DFT results

With PBEsol, we obtain for GeMoO5 (Pmn21) a unit cell dimension a of 3.710 angstrom, a b lattice parameter of 3.687 angstrom, a unit-cell parameter c of 12.53 angstrom, a density ρ of 4.818 g/cm³, an average nearest-neighbor distance of 1.842 angstrom and a distance from germanium to the closest atom in its first coordination shell of 1.842 angstrom.
With GFN1-xTB (tight binding), we obtain for monoclinic Nb1 S7 Se1 W3 (Cm, no. 8) a near-Fermi-level density of states (DOS, window half-width ≈ 0.4 eV) of 0.325 states/eV per atom.
Calculations on orthorhombic Ga1 In2 N3 (Imm2, no. 44) with LDA yield an average volume per atom of 13.8 A^3/atom.
Calculations on wurtzite aluminium nitride (-1% biaxial strain in the (10-10) plane) with GW (G0W0 from PBE) yield a theoretical E$_g$ (direct) of 5.730 eV. In the lab, unstrained AlN (hexagonal, P63mc) shows a band gap of 6.28 eV (0 K).
With PBEsol+D3(BJ), we obtain for tetragonal Li4 N2 Sr1 (I4$_1$/amd, no. 141) (-1.5% biaxial strain in the (001) plane) a theoretical E$_g$ (direct) of 1.277 eV.
Calculations on rhombohedral Al2 In1 O6 Sc1 (R3, no. 146) (-2% biaxial strain in the (0001) plane) with PET-OMAD-S (machine-learned potential) yield an E(ε) − E(0) of 11.78 meV atom⁻¹ and an average in-plane stress (tensile positive) of -9.693 GPa.
With r²SCAN, we obtain for orthorhombic ordered Ga$_{0.25}$Al$_{0.75}$Sb (Pmm2, no. 25) a density ρ of 4.686 g/cm³, an average nearest-neighbor distance of 2.689 angstrom, a unit cell dimension a of 4.487 angstrom, a b lattice parameter of 5.987 angstrom, a unit-cell parameter c of 8.413 angstrom and a ⟨d$_{NN}$⟩ (Sb site, 5-fold coordination) of 2.818 angstrom.
With PET-MAD-S 1.6 (machine-learned potential), we obtain for hexagonal C1 Mo1 S1 Zr1 (P$\bar{6}$m2, no. 187) (-0.5% biaxial strain in the (0001) plane) an average volume per atom of 14.2 A^3/atom.
With SevenNet-l3i5 (machine-learned potential), we obtain for HfMoC (P3m1) an elastic tensor component C$_{44}$ of 78.71 GPa, a Poisson's ratio (Hill) of 0.331, a longitudinal sound speed in the polycrystalline material of 5.395 km s⁻¹, a shear sound speed (polycrystalline) of 2.713 km s⁻¹ and an elastic Debye temperature θ$_D$ of 372.9 K.
With MACE-MPA-0 (machine-learned potential), we obtain for orthorhombic zinc indate (Pnma, no. 62) (+2.4% uniaxial strain along [100]) an E(ε) − E(0) of 4.005 meV atom⁻¹ and an applied uniaxial stress (σ > 0 for tension) of 4.048 GPa.
With PET-OMat-S (machine-learned potential), we obtain for hexagonal C2 Nb1 Si1 (P6$_3$mc, no. 186) (remark: without LO-TO splitting) an ω$_{max}$(Γ) of 695 cm⁻¹.
Calculations on orthorhombic O5 Y2 Zr1 (Cmcm, no. 63) with MACE-MPA-0 (machine-learned potential) yield a lowest ω$_{opt}$(Γ) (< 0 if imaginary) of 87.76 cm⁻¹.